Computed values

Within LAK on r2SCAN geometries, an In atom (with a share of the trapped electrons; neighbours O at 2.09, 2.13 and 2.23 Å; nearest metal In at 2.83 Å; 3.17 Å from the defect) at interstitial H (charge -1; as a hydroxyl; nearest metals In at 2.8 Å, In at 2.9 Å, Ga at 2.9 Å, In at 3.0 Å and In at 3.1 Å) in amorphous In-Ga mixed oxide with a molar In-to-Ga ratio of 2:1 (remark: such values missed their lab check, which had only other elements; a learned potential made the glass; metals trap two of the electrons, and in HSE06 such forms are almost never as stable as charge +1; includes a lasting rearrangement of the glass) is found to have a ¹¹⁵In NQCC (C_Q) of -388 MHz and an electric-field-gradient (EFG) asymmetry η of 0.40.
Within HSE06 on r2SCAN geometries, an In atom (bonded to 6 O at 2.08 to 2.61 Å) in amorphous mixed oxide of indium, gallium and zinc in the atomic proportions 3:1:1 (sample 7, generated by quenching, no defect introduced) (remark: such values missed their lab check, which had only other elements; a learned potential made the glass) is found to have a ¹¹⁵In NQCC (C_Q) of 292 MHz.
Within r2SCAN, an In atom (with a share of the trapped electrons; neighbours O at 2.10, 2.16 and 2.22 Å; nearest metal In at 2.90 Å; 1.87 Å from the defect) at an O vacancy (charge 0; the missing O was bonded to 3 In; nearest metals In at 1.9 Å, In at 1.9 Å, In at 2.5 Å, In at 3.0 Å and Ga at 3.4 Å) in amorphous mixed oxide of indium, gallium and zinc in the atomic proportions 3:2:1 (remark: such values missed their lab check, which had only other elements; a learned potential made the glass) is found to have a ¹¹⁵In NQCC (C_Q) of 314 MHz and an electric-field-gradient (EFG) asymmetry η of 0.38.
Within r2SCAN, an In atom (bonded to 6 O at 2.08 to 2.33 Å) in am-In₂O₃ (sample 6, generated by quenching, no defect introduced) (remark: such values missed their lab check, which had only other elements; a learned potential made the glass) is found to have a ¹¹⁵In NQCC (C_Q) of -198 MHz and an electric-field-gradient (EFG) asymmetry η of 0.85.
Within HSE06 on r2SCAN geometries, an In atom (bonded to 5 O; to 6 O without the defect; 2.18 Å from the defect) at an O vacancy (charge 0; the missing O was bonded to 3 In and 1 Zn; nearest metals In at 2.2 Å, In at 2.3 Å, Zn at 2.4 Å, Zn at 3.2 Å and Zn at 3.2 Å) in amorphous mixed oxide of indium, gallium and zinc in the atomic proportions 2:1:3 (remark: such values missed their lab check, which had only other elements; a learned potential made the glass; it may ionize in a larger cell; includes a lasting rearrangement of the glass) is found to have a ¹¹⁵In NQCC (C_Q) of 200 MHz.
An In atom (bonded to 6 O; 3.33 Å from the defect) at an O vacancy holding two H (charge 0; as two H on metals; the missing O was bonded to 3 In and 1 Zn; nearest metals Zn at 1.9 Å, In at 2.1 Å, In at 2.2 Å, In at 2.8 Å and In at 3.0 Å) in amorphous In-Zn mixed oxide with a molar In-to-Zn ratio of 1:1 was studied in HSE06 on r2SCAN geometries (remark: such values missed their lab check, which had only other elements; a learned potential made the glass), where its ¹¹⁵In NQCC (C_Q) equals 250 MHz.
An In atom (bonded to 6 O; 2.68 Å from the defect) at interstitial H (charge -1; as H on metal; nearest metals Ga at 1.5 Å, In at 2.7 Å, Ga at 2.8 Å, Ga at 3.5 Å and Ga at 3.6 Å) in amorphous In-Ga mixed oxide with a molar In-to-Ga ratio of 1:2 was studied in HSE06 on r2SCAN geometries (remark: such values missed their lab check, which had only other elements; a learned potential made the glass; usually not the lowest form at this charge; includes a lasting rearrangement of the glass), where its ¹¹⁵In NQCC (C_Q) equals -185 MHz.
Within LAK on r2SCAN geometries, an In atom (neighbours O at 2.07, 2.16, 2.18, 2.21 and 2.32 Å; H at 1.85 Å; nearest metal Ga at 3.02 Å; 1.85 Å from the defect) at interstitial H (charge -1; as H on metal; nearest metals In at 1.9 Å, Ga at 1.9 Å, Zn at 2.6 Å, Ga at 2.8 Å and Zn at 3.1 Å) in amorphous mixed oxide of indium, gallium and zinc in the atomic proportions 1:4:1 (remark: such values missed their lab check, which had only other elements; a learned potential made the glass; usually not the lowest form at this charge; includes a lasting rearrangement of the glass) is found to have a ¹¹⁵In NQCC (C_Q) of -146 MHz and an electric-field-gradient (EFG) asymmetry η of 0.60.
Within r2SCAN, an In atom (bonded to 6 O; 3.81 Å from the defect) at interstitial H (charge +1; as a hydroxyl; nearest metals In at 2.5 Å, Ga at 2.5 Å, In at 2.6 Å, In at 2.7 Å and Zn at 2.8 Å) in amorphous mixed oxide of indium, gallium and zinc in the atomic proportions 3:1:2 (remark: such values missed their lab check, which had only other elements; a learned potential made the glass) is found to have a ¹¹⁵In NQCC (C_Q) of 276 MHz and an electric-field-gradient (EFG) asymmetry η of 0.86.
Within LAK on r2SCAN geometries, an In atom (bonded to 6 O; 3.92 Å from the defect) at interstitial H (charge -1; as a hydroxyl; nearest metals Ga at 2.3 Å, In at 2.6 Å, In at 2.7 Å, Ga at 2.7 Å and Ga at 2.7 Å) in amorphous In-Ga oxide (In:Ga = 1:1) (remark: such values missed their lab check, which had only other elements; a learned potential made the glass; metals trap two of the electrons, and in HSE06 such forms are almost never as stable as charge +1; includes a lasting rearrangement of the glass) is found to have a ¹¹⁵In NQCC (C_Q) of 127 MHz.
An In atom (bonded to 5 O; 3.88 Å from the defect) at an O vacancy holding one H (charge +1; as H on metal; the missing O was bonded to 2 In and 1 Zn; nearest metals Zn at 1.9 Å, In at 2.2 Å, In at 2.6 Å, Zn at 2.7 Å and In at 3.3 Å) in amorphous In-Zn mixed oxide with a molar In-to-Zn ratio of 5:1 was studied in LAK on r2SCAN geometries (remark: such values missed their lab check, which had only other elements; a learned potential made the glass; includes a lasting rearrangement of the glass; the sign means little, as η is near 1), where its ¹¹⁵In NQCC (C_Q) equals -191 MHz.
An In atom (bonded to 4 O; to 5 O without the defect; 3.18 Å from the defect) at interstitial H (charge -1; as a hydroxyl; nearest metals Zn at 2.4 Å, In at 2.5 Å, Zn at 2.6 Å, In at 2.8 Å and In at 3.1 Å) in amorphous In-Zn oxide (In:Zn = 2:1) was studied in HSE06 on r2SCAN geometries (remark: such values missed their lab check, which had only other elements; a learned potential made the glass; metals trap two of the electrons, and in HSE06 such forms are almost never as stable as charge +1; includes a lasting rearrangement of the glass), where its ¹¹⁵In NQCC (C_Q) equals -202 MHz.
Within HSE06 on r2SCAN geometries, an In atom (bonded to 4 O and 1 H; to 5 O without the defect; 1.90 Å from the defect) at an O vacancy with one H 4.2 Å away (charge -1; as H on metal; the missing O was bonded to 2 In and 2 Zn; the metals nearest to the vacant site are In at 1.6 Å, Zn at 2.0 Å, Zn at 2.5 Å, In at 3.1 Å and Zn at 3.3 Å) in amorphous In-Zn mixed oxide with a molar In-to-Zn ratio of 1:2 (remark: such values missed their lab check, which had only other elements; a learned potential made the glass; it may ionize in a larger cell; metals trap two of the electrons, and in HSE06 such forms are almost never as stable as charge +1) is found to have a ¹¹⁵In NQCC (C_Q) of -171 MHz.
Within LAK on r2SCAN geometries, an In atom (with a share of the trapped electrons; neighbours O at 2.08, 2.16, 2.24 and 2.33 Å; nearest metal In at 2.91 Å; 1.9 Å from the defect) at an O vacancy with one H 2.5 Å away (charge -1; as H on metal; the missing O was bonded to 2 In, 1 Ga and 1 Zn; the metals nearest to the vacant site are In at 1.8 Å, In at 1.9 Å, Ga at 2.3 Å, Zn at 2.5 Å and Zn at 3.7 Å) in amorphous mixed oxide of indium, gallium and zinc in the atomic proportions 1:3:2 (remark: such values missed their lab check, which had only other elements; a learned potential made the glass; metals trap two of the electrons, and in HSE06 such forms are almost never as stable as charge +1) is found to have a ¹¹⁵In NQCC (C_Q) of -238 MHz and an electric-field-gradient (EFG) asymmetry η of 0.65.
Within HSE06 on r2SCAN geometries, an In atom (bonded to 5 O; 3.57 Å from the defect) at interstitial H (charge -1; as a hydroxyl; nearest metals Zn at 2.6 Å, In at 2.6 Å, Ga at 2.6 Å, Zn at 2.6 Å and Ga at 2.7 Å) in amorphous In-Ga-Zn oxide (In:Ga:Zn = 5:1:3) (remark: such values missed their lab check, which had only other elements; a learned potential made the glass; it may ionize in a larger cell; metals trap two of the electrons, and in HSE06 such forms are almost never as stable as charge +1; includes a lasting rearrangement of the glass; the sign means little, as η is near 1) is found to have a ¹¹⁵In NQCC (C_Q) of -236 MHz.
Within r2SCAN, an In atom (bonded to 6 O; 3.12 Å from the defect) at interstitial H (charge -1; as H on metal; nearest metals In at 1.8 Å, In at 1.9 Å, In at 3.0 Å, In at 3.1 Å and In at 3.1 Å) in amorphous In-Ga mixed oxide with a molar In-to-Ga ratio of 3:1 (remark: such values missed their lab check, which had only other elements; a learned potential made the glass; usually not the lowest form at this charge) is found to have a ¹¹⁵In NQCC (C_Q) of -167 MHz and an electric-field-gradient (EFG) asymmetry η of 0.77.
An In atom (bonded to 5 O; to 6 O without the defect; 2.95 Å from the defect) at interstitial H (charge -1; as a hydroxyl; nearest metals Zn at 2.5 Å, Zn at 2.6 Å, Ga at 2.7 Å, In at 2.9 Å and Zn at 3.0 Å) in amorphous mixed oxide of indium, gallium and zinc in the atomic proportions 1:1:2 was studied in HSE06 on r2SCAN geometries (remark: such values missed their lab check, which had only other elements; a learned potential made the glass; metals trap two of the electrons, and in HSE06 such forms are almost never as stable as charge +1; includes a lasting rearrangement of the glass), where its ¹¹⁵In NQCC (C_Q) equals -253 MHz.
An In atom (bonded to 6 O at 2.11 to 2.26 Å) in amorphous mixed oxide of indium, gallium and zinc in the atomic proportions 10:1:1 (sample 5, generated by quenching, no defect introduced) was studied in HSE06 on r2SCAN geometries (remark: such values missed their lab check, which had only other elements; a learned potential made the glass), where its ¹¹⁵In NQCC (C_Q) equals -162 MHz.
Within r2SCAN, an In atom (bonded to 6 O; 3.82 Å from the defect) at interstitial H (charge +1; as a hydroxyl; nearest metals Ga at 2.7 Å, Ga at 2.7 Å, In at 2.8 Å, In at 2.8 Å and In at 3.0 Å) in amorphous mixed oxide of indium, gallium and zinc in the atomic proportions 4:1:1 (remark: such values missed their lab check, which had only other elements; a learned potential made the glass) is found to have a ¹¹⁵In NQCC (C_Q) of -139 MHz and an electric-field-gradient (EFG) asymmetry η of 0.74.
Within HSE06 on r2SCAN geometries, an In atom (bonded to 6 O; to 5 O without the defect; 2.98 Å from the defect) at interstitial H (charge -1; as a hydroxyl; nearest metals In at 2.5 Å, Ga at 2.6 Å, Ga at 2.6 Å, In at 3.0 Å and Ga at 3.2 Å) in amorphous In-Ga mixed oxide with a molar In-to-Ga ratio of 1:5 (remark: such values missed their lab check, which had only other elements; a learned potential made the glass; metals trap two of the electrons, and in HSE06 such forms are almost never as stable as charge +1) is found to have a ¹¹⁵In NQCC (C_Q) of 142 MHz.
Within HSE06 on r2SCAN geometries, an In atom (bonded to 6 O at 2.12 to 2.36 Å) in amorphous mixed oxide of indium, gallium and zinc in the atomic proportions 2:3:1 (sample 3, generated by quenching, no defect introduced) (remark: such values missed their lab check, which had only other elements; a learned potential made the glass) is found to have a ¹¹⁵In NQCC (C_Q) of 235 MHz.
Within HSE06 on r2SCAN geometries, an In atom (neighbours O at 2.08, 2.13, 2.20, 2.46 and 2.57 Å; H at 1.75 Å; nearest metal Ga at 3.02 Å; 1.75 Å from the defect) at an O vacancy holding two H (charge +2; as one H on metal and a hydroxyl; the missing O was bonded to 2 In and 1 Zn; nearest metals In at 1.8 Å, Zn at 2.5 Å, Zn at 2.7 Å, In at 2.8 Å and Zn at 3.2 Å) in amorphous mixed oxide of indium, gallium and zinc in the atomic proportions 2:1:2 (remark: such values missed their lab check, which had only other elements; a learned potential made the glass; the structure isn't a minimum in HSE06; includes a lasting rearrangement of the glass) is found to have a ¹¹⁵In NQCC (C_Q) of -408 MHz and an electric-field-gradient (EFG) asymmetry η of 0.27.
An In atom (bonded to 5 O; 2.95 Å from the defect) at an O vacancy holding one H (charge -1; as H on metal; the missing O was bonded to 1 In, 1 Ga and 2 Zn; nearest metals Ga at 1.7 Å, Zn at 1.9 Å, Zn at 1.9 Å, In at 2.6 Å and Ga at 3.2 Å) in amorphous mixed oxide of indium, gallium and zinc in the atomic proportions 4:2:3 was studied in LAK on r2SCAN geometries (remark: such values missed their lab check, which had only other elements; a learned potential made the glass; metals trap two of the electrons, and in HSE06 such forms are almost never as stable as charge +1), where its ¹¹⁵In NQCC (C_Q) equals 203 MHz.